Computed values

crystal & space group & case & theory & transverse strain ε⊥ orthogonal to [001] and the load under an applied tensile strain of 15% [%] \\
\hline
tungsten (W) & Im-3m & under uniaxial tension along [210], all other stress components relaxed & r2SCAN & -4.9 \\